DFT results

[RPBE//rev-vdW-DF2] HCOOH* → CHOH* + O* on Rh(111) precovered with 3.0 PF3/nm², surface cell area 1.01 nm² (remark: the barrier may be too high, as the path starts above the reactants' lowest state; the clean surface's value is doubtful): E_TS(covered) − E_TS(clean), both relative to the gas phase = 0.06 eV
[r2SCAN+rVV10//rev-vdW-DF2] the reaction SiH3CH3* → CH3* + SiH3* on Si-terminated PtSi(011) (axes b < a < c) precovered with 6.3 Cl per nm², 1.58 nm² cell (remark: the same calculation in rev-vdW-DF2 missed its lab check on clean surfaces' barriers; only an estimate, as no saddle converged; it binds differently on the clean surface): E_TS(covered) − E_TS(clean), both relative to the gas phase = 1.10 eV
[optB88-vdW//rev-vdW-DF2] HI* → H* + I* on Si-terminated tetragonal WSi2(112) with 14.5 preadsorbed O atoms per nm², surface cell area 1.24 nm² (remark: the same calculation in rev-vdW-DF2 missed its lab check on clean surfaces' barriers; the layer has a lower arrangement that the search missed; the barrier may be too high, as the path starts above the reactants' lowest state; the surface itself rearranges; the layer rearranges into a higher form than its reference, and a lower one may exist; may include a further rebuilding of the surface; the clean surface's value is doubtful): E_TS(covered) − E_TS(clean), both relative to the gas phase = 2.04 eV
[RPBE//rev-vdW-DF2] surface reaction SiH4_ads → SiH3_ads + H_ads on Mo(321) with 6.3 × 10¹⁴ cm⁻² of preadsorbed I, surface cell area 1.11 nm² (remark: the clean surface's value is doubtful): E_TS(covered) − E_TS(clean), both relative to the gas phase = 1.39 eV
[rev-vdW-DF2] HCOOH* → COOH* + H* on Cp-precovered Ir(111) (1.9 Cp/nm²), surface cell area 1.61 nm² (remark: this method missed its lab check on clean surfaces' barriers; the layer has a lower arrangement that the search missed; the clean surface's cell may differ in width): E_TS(covered) − E_TS(clean), both relative to the gas phase = -0.03 eV
[r2SCAN+rVV10//rev-vdW-DF2] the reaction SiHCl3* → SiHCl2* + Cl* on Ni/Si-terminated NiSi(111) precovered with 1.9 (EtCp) per nm², 1.54 nm² cell (remark: the same calculation in rev-vdW-DF2 missed its lab check on clean surfaces' barriers; the layer rearranges into a higher form than its reference, and a lower one may exist; the clean surface was searched harder than the layer; the clean surface's cell may differ in width): E_TS(covered) − E_TS(clean), both relative to the gas phase = 0.28 eV
[RPBE//rev-vdW-DF2] TiCl* dissociation to Ti* + Cl* on Al-terminated Al3Ti(110) at a preadsorbed C density of 10.7 nm⁻², surface cell area 1.4 nm² (remark: the layer has a lower arrangement that the search missed; the surface itself rearranges; may include a further rebuilding of the surface): E_TS(covered) − E_TS(clean), both relative to the gas phase = -2.87 eV
[optB88-vdW//rev-vdW-DF2] the reaction SiH2Cl2* → SiHCl2* + H* on Si-terminated CoSi2(111) precovered with 3.4 (EtCp) per nm², 1.49 nm² cell (remark: the same calculation in rev-vdW-DF2 missed its lab check on clean surfaces' barriers; the layer has a lower arrangement that the search missed; the barrier may be too high, as the path starts above the reactants' lowest state; DFT didn't follow the whole path; the clean surface's cell may differ in width; the clean surface's value is doubtful): E_TS(covered) − E_TS(clean), both relative to the gas phase = 0.20 eV
[optB88-vdW//rev-vdW-DF2] elementary step SiHCl3* → SiHCl2* + Cl* on the Si-terminated (10-12) surface of TaSi2 at a preadsorbed Si coverage of 11.8 nm⁻², surface cell area 1.53 nm² (remark: the same calculation in rev-vdW-DF2 missed its lab check on clean surfaces' barriers; the clean surface's value is doubtful): E_TS(covered) − E_TS(clean), both relative to the gas phase = -0.04 eV
[r2SCAN+rVV10//rev-vdW-DF2] reaction Sc(N(CH3)2)3* → Sc(CH3NCH2)(N(CH3)2)2* + H* on Al/Sc-terminated Al3Sc(111) precovered with 6.9 CH3 per nm², surface cell area 2.03 nm² (remark: the same calculation in rev-vdW-DF2 missed its lab check on clean surfaces' barriers; it binds differently on the clean surface): E_TS(covered) − E_TS(clean), both relative to the gas phase = 2.24 eV
[RPBE//rev-vdW-DF2] reaction SiH2I2* → SiHI2* + H* on Si-terminated MnP-type RhSi(011) (axes b < a < c) precovered with 10.1 F per nm², surface cell area 1.58 nm² (remark: the layer has a lower arrangement that the search missed; the barrier may be too high, as the path starts above the reactants' lowest state; the surface itself rearranges; counts from the reactant's rearranged layer; the top may be too high, as its layer is in a higher form than the reactant's; may include a further rebuilding of the surface; the clean surface's value is doubtful): E_TS(covered) − E_TS(clean), both relative to the gas phase = 2.18 eV
[RPBE//rev-vdW-DF2] dissociation of adsorbed CH3CH2I to adsorbed CH3CHI and H on Ru(0001) with 2.5 preadsorbed acetylacetonate ligands per nm², 1.59 nm² cell, acac: acetylacetonate (remark: the barrier may be too high, as the path starts above the reactants' lowest state; the clean surface's cell may differ in width; the clean surface's value is doubtful): E_TS(covered) − E_TS(clean), both relative to the gas phase = 1.50 eV
[RPBE//rev-vdW-DF2] reaction Ni(CH2CHCH2)(Cp)* → Ni(cyclo[CCHCHCHCH])(CH2CHCH2)* + H* on Al/Ni-terminated NiAl(110) precovered with 3.0 (Cp) per nm², surface cell area 1.64 nm² (remark: the clean surface's cell may differ in width): E_TS(covered) − E_TS(clean), both relative to the gas phase = 1.44 eV
[RPBE//rev-vdW-DF2] the reaction Si3H8* → SiH3SiH2* + SiH3* on Co/Si-terminated CoSi(100) precovered with 1.9 (EtCp) per nm², 1.56 nm² cell (remark: the clean surface's cell may differ in width): E_TS(covered) − E_TS(clean), both relative to the gas phase = 0.89 eV
[rev-vdW-DF2] H2* → 2 H* on aluminum-terminated Al3Ta(110) precovered with 15.8 tantalum atoms per square nanometre, surface cell area 1.4 nm² (remark: this method missed its lab check on clean surfaces' barriers; it binds differently on the clean surface): E_TS(covered) − E_TS(clean), both relative to the gas phase = -1.31 eV
[RPBE//rev-vdW-DF2] formation of AlI2* and I* from AlI3* on the Al/Ir-terminated IrAl(110) slab with Cl preadsorbed at an areal density of 7.8 nm⁻², surface cell area 1.02 nm² (remark: the barrier may be too high, as the path starts above the reactants' lowest state; the saddle is mainly another motion than the bond's breaking; it binds differently on the clean surface): E_TS(covered) − E_TS(clean), both relative to the gas phase = 3.21 eV